baddeleyite-type HfO2, Nb_Hf-Si_Hf pair, total magnetization (μB): 1 for q = -2, 2 for q = -3; DD-r2SCAN (remark: may be a broken-symmetry spin state; the pair isn't bound at some charges; the host also self-traps holes; such values missed their lab check); vertical emission energy for radiative capture of a hole by the defect in charge state -3: 4.71 eV
4H-SiC, S_C-N_i pair, at a hexagonal (h) C lattice site, total spin moment 1 μB in the 0 charge state and 0 μB in the -1 charge state, a metastable rather than ground state in the 0 charge state; DFT-r2SCAN (remark: one charge is never the lowest (negative U); such energies were too low in their lab check); vertical PL energy, conduction band electron captured by the defect at q = 0: 0.81 eV; optical ionization energy (vertical) for electron detrapping from charge -1: 1.88 eV; vertical emission energy for radiative capture of a hole by the defect in charge state -1: 0.73 eV; E_opt (vertical), hole photoionization to the valence band from charge 0: 1.79 eV
HfZrO4 in Pc, monoclinic, F_O-H_i pair, O position, neighbour shell 1 Hf + 2 Zr averaging 2.11 Å, spin moment 1 μB at q = +1, 0 μB at q = 0, metastable at q = +1; DFT-HSE06 (remark: one charge is never the lowest (negative U); such energies were too low in their lab check); vertical PL energy, conduction band electron captured by the defect at q = +1: 1.78 eV; optical ionization energy (vertical) for electron detrapping from charge 0: 5.24 eV
monoclinic Ga2O3, N_O-v_Ga pair, Ga site: 4-fold O coordination, mean distance 1.84 Å, O site: 3-fold Ga coordination, mean distance 1.87 Å, net moment 1 μB (q = +1) and 2 μB (q = 0), metastable geometry for q = +1; HISS (remark: it has rearranged away from the named sites; the same atoms are lower as another defect; one charge is never the lowest (negative U); the host also self-traps holes; such values missed their lab check); vertical emission energy for radiative capture of a hole by the defect in charge state 0: 0.77 eV
rutile SnO2 in P42/mnm, tetragonal, In_Sn, total magnetization (μB): 2 for q = +1, 1 for q = 0; HISS (remark: such values missed their lab check); vertical PL energy, conduction band electron captured by the defect at q = +1: 1.65 eV; E_opt (vertical), hole photoionization to the valence band from charge +1: 2.40 eV
low quartz (SiO2), S_O-Zr_Si pair, total magnetic moment 1 μB for q = +3 and 0 μB for q = +2, metastable configuration at q = +3; HISS (remark: it has rearranged away from the named sites; an unsure charge correction; such values missed their lab check); vertical PL energy, conduction band electron captured by the defect at q = +3: 7.04 eV; E_opt (vertical), hole photoionization to the valence band from charge +3: 1.94 eV
rutile (TiO2), Fe_Ti, total magnetization (μB): 5 for q = -1, 4 for q = -2; HISS (remark: depends on the cell's size; the host also self-traps holes; such values missed their lab check); vertical emission energy for radiative capture of a hole by the defect in charge state -2: 1.95 eV; E_opt (vertical), hole photoionization to the valence band from charge -1: 3.87 eV
wurtzite AlN in P63mc, hexagonal, vanadium-on-Al substitution, total magnetization (μB): 0 for q = +2, 1 for q = +1; HISS (remark: such values missed their lab check); vertical PL energy, conduction band electron captured by the defect at q = +2: 4.36 eV; optical ionization energy (vertical) for electron detrapping from charge +1: 6.12 eV; vertical emission energy for radiative capture of a hole by the defect in charge state +1: 0.49 eV; E_opt (vertical), hole photoionization to the valence band from charge +2: 2.26 eV
cubic MgO in Fm-3m, cubic, Co_Mg, total magnetic moment 2 μB for q = +1 and 3 μB for q = 0, metastable configuration at q = +1; DFT-HSE06 (remark: a lower electronic state was found; such energies were too low in their lab check); vertical PL energy, conduction band electron captured by the defect at q = +1: 3.55 eV; optical ionization energy (vertical) for electron detrapping from charge 0: 6.47 eV; vertical emission energy for radiative capture of a hole by the defect in charge state 0: 0.07 eV; E_opt (vertical), hole photoionization to the valence band from charge +1: 2.99 eV
diamond cubic Si in Fd-3m, cubic, Pt_Si-S_Si pair, total magnetization (μB): 1 for q = +1, 2 for q = 0; DD-r2SCAN (remark: the spin is unsure; such values missed their lab check); vertical PL energy, conduction band electron captured by the defect at q = +1: 0.37 eV; optical ionization energy (vertical) for electron detrapping from charge 0: 0.61 eV; vertical emission energy for radiative capture of a hole by the defect in charge state 0: 0.54 eV; E_opt (vertical), hole photoionization to the valence band from charge +1: 0.77 eV
cubic Sc2O3 in Ia-3, vacancy of Sc, on the Sc site with 6 O neighbours at a mean 2.12 Å, net spin 1 μB at charge -2 and 0 μB at charge -3; DFT-HSE06 (remark: one charge is never the lowest (negative U); such energies were too low in their lab check); vertical PL energy, conduction band electron captured by the defect at q = -2: 2.88 eV; optical ionization energy (vertical) for electron detrapping from charge -3: 5.25 eV; vertical emission energy for radiative capture of a hole by the defect in charge state -3: 0.46 eV; E_opt (vertical), hole photoionization to the valence band from charge -2: 2.83 eV
zinc-blende InP in F-43m, Na on In's site, net spin 1 μB at charge -1 and 0 μB at charge -2; DFT-HSE06 (remark: such energies were too low in their lab check); vertical PL energy, conduction band electron captured by the defect at q = -1: 0.50 eV; E_opt (vertical), hole photoionization to the valence band from charge -1: 0.85 eV
zinc-blende GaP, Ag_Ga, total magnetization (μB): 3 for q = +1, 2 for q = 0; DD-r2SCAN (remark: the spin is unsure; such values missed their lab check); vertical PL energy, conduction band electron captured by the defect at q = +1: 2.14 eV; E_opt (vertical), hole photoionization to the valence band from charge +1: 0.22 eV
zinc-blende GaAs in F-43m, cubic, Ir_Ga, total magnetization (μB): 0 for q = +2, 1 for q = +1; DD-r2SCAN (remark: such values missed their lab check); vertical PL energy, conduction band electron captured by the defect at q = +2: 1.07 eV; E_opt (vertical), hole photoionization to the valence band from charge +2: 0.28 eV
hexagonal La2O3 in P-3m1, trigonal, C_La, total magnetization (μB): 1 for q = +2, 0 for q = +1; HISS (remark: the same atoms are lower as another defect; such values missed their lab check); vertical PL energy, conduction band electron captured by the defect at q = +2: 3.37 eV
monoclinic ZrO2 in P21/c, monoclinic, C_O, O site with Zr coordination number 4 and average bond distance 2.21 Å, supercell moment 1 μB for charge -1, 0 μB for charge -2; HISS (remark: one charge is never the lowest (negative U); the host also self-traps holes; such values missed their lab check); vertical emission energy for radiative capture of a hole by the defect in charge state -2: 2.49 eV; E_opt (vertical), hole photoionization to the valence band from charge -1: 4.50 eV
alpha-quartz GeO2 in P3121, trigonal, Al_Ge, total magnetization (μB): 1 for q = 0, 0 for q = -1; DFT-r2SCAN (remark: such energies were too low in their lab check); vertical PL energy, conduction band electron captured by the defect at q = 0: 2.70 eV; E_opt (vertical), hole photoionization to the valence band from charge 0: 1.52 eV
cubic C in Fd-3m, cubic, W_C, total magnetization (μB): 0 for q = +2, 1 for q = +1; DD-r2SCAN (remark: such values missed their lab check); vertical PL energy, conduction band electron captured by the defect at q = +2: 4.22 eV; E_opt (vertical), hole photoionization to the valence band from charge +2: 1.36 eV
BN in F-43m, Mn on B's site, net spin 4 μB at charge 0 and 5 μB at charge -1; DFT-HSE06 (remark: such energies were too low in their lab check); vertical PL energy, conduction band electron captured by the defect at q = 0: 2.33 eV; optical ionization energy (vertical) for electron detrapping from charge -1: 3.47 eV; vertical emission energy for radiative capture of a hole by the defect in charge state -1: 2.32 eV; E_opt (vertical), hole photoionization to the valence band from charge 0: 3.46 eV
cubic ZnS, Au_Zn, total magnetization (μB): 1 for q = 0, 0 for q = -1; DFT-r2SCAN (remark: such energies were too low in their lab check); vertical PL energy, conduction band electron captured by the defect at q = 0: 1.75 eV; optical ionization energy (vertical) for electron detrapping from charge -1: 2.23 eV; vertical emission energy for radiative capture of a hole by the defect in charge state -1: 0.48 eV; E_opt (vertical), hole photoionization to the valence band from charge 0: 0.96 eV
bixbyite In2O3 in Ia-3, Se on O's site, net spin 1 μB at charge +3 and 0 μB at charge +2, in a metastable form at charge +2; DD-r2SCAN (remark: it has rearranged away from the named sites; one charge is never the lowest (negative U); such values missed their lab check); vertical PL energy, conduction band electron captured by the defect at q = +3: 0.59 eV; optical ionization energy (vertical) for electron detrapping from charge +2: 3.09 eV
cubic Y2O3, Zn_Y, Y site with O coordination number 6 and average bond distance 2.28 Å, supercell moment 1 μB for charge 0, 0 μB for charge -1; DFT-HSE06 (remark: the same atoms are lower as another defect; such energies were too low in their lab check); vertical PL energy, conduction band electron captured by the defect at q = 0: 3.35 eV; optical ionization energy (vertical) for electron detrapping from charge -1: 5.56 eV
antiferrodistortive SrTiO3, v_Ti, total magnetic moment 1 μB for q = -1 and 0 μB for q = -2, metastable configuration at q = -2; DD-r2SCAN (remark: one charge is never the lowest (negative U); depends on the cell's size; may include a distortion of the host itself; such values missed their lab check); vertical PL energy, conduction band electron captured by the defect at q = -1: 0.23 eV; optical ionization energy (vertical) for electron detrapping from charge -2: 3.20 eV; vertical emission energy for radiative capture of a hole by the defect in charge state -2: 0.55 eV; E_opt (vertical), hole photoionization to the valence band from charge -1: 3.52 eV
α-Al2O3 in R-3c, C on O's site next to a vacancy of O, net spin 1 μB at charge +1 and 0 μB at charge 0, in a metastable form at charge +1; HISS (remark: such values missed their lab check); vertical PL energy, conduction band electron captured by the defect at q = +1: 3.38 eV; optical ionization energy (vertical) for electron detrapping from charge 0: 6.07 eV; vertical emission energy for radiative capture of a hole by the defect in charge state 0: 3.38 eV; E_opt (vertical), hole photoionization to the valence band from charge +1: 6.06 eV
wurtzite GaN in P63mc, P on N's site next to interstitial Ga, net spin 1 μB at charge +2 and 0 μB at charge +1; HISS (remark: one charge is never the lowest (negative U); such values missed their lab check); vertical PL energy, conduction band electron captured by the defect at q = +2: 0.91 eV; optical ionization energy (vertical) for electron detrapping from charge +1: 2.80 eV; vertical emission energy for radiative capture of a hole by the defect in charge state +1: 1.26 eV; E_opt (vertical), hole photoionization to the valence band from charge +2: 3.15 eV
zinc-blende SiGe in F-43m, cubic, v_Si-O_i pair, atomically ordered alloy, net magnetization 0 μB/cell (q = 0), 1 μB/cell (q = -1); DD-r2SCAN (remark: the same atoms are lower as another defect; such values missed their lab check); vertical PL energy, conduction band electron captured by the defect at q = 0: 0.53 eV; optical ionization energy (vertical) for electron detrapping from charge -1: 0.74 eV; vertical emission energy for radiative capture of a hole by the defect in charge state -1: 0.36 eV; E_opt (vertical), hole photoionization to the valence band from charge 0: 0.57 eV
diamond-cubic Ge, P_Ge-P_Ge pair, total magnetization (μB): 1 for q = +1, 0 for q = 0; DFT-r2SCAN (remark: the pair isn't bound at some charges; such energies were too low in their lab check); vertical PL energy, conduction band electron captured by the defect at q = +1: 0.13 eV; optical ionization energy (vertical) for electron detrapping from charge 0: 0.37 eV; vertical emission energy for radiative capture of a hole by the defect in charge state 0: 0.08 eV; E_opt (vertical), hole photoionization to the valence band from charge +1: 0.32 eV
rhombohedral LaAlO3 in R-3c, vacancy of La, net spin 3 μB at charge 0 and 2 μB at charge -1; HISS (remark: the spin is unsure; such values missed their lab check); vertical PL energy, conduction band electron captured by the defect at q = 0: 3.61 eV; E_opt (vertical), hole photoionization to the valence band from charge 0: 2.54 eV